Calculated properties

| Formula | Symmetry | System | Functional | Remark | net spin magnetisation per cell [μB] | Largest atomic spin magnetic moment [μB] |
|---|---|---|---|---|---|---|
| MgSnO$_3$ | R32 | Ga at the Sn position (GaSn), 12.5% Ga doping | PBEsol | - | 0.996 | 0.128 |
| Li$_3$Cl$_2$Br | P3m1 | Se at the Br position (SeBr) (site 1 of 2), 25% Se doping | r²SCAN | doubtful: the moment doesn't fit the electron count, so bands are partly filled on this k-mesh | 0.889 | 0.536 |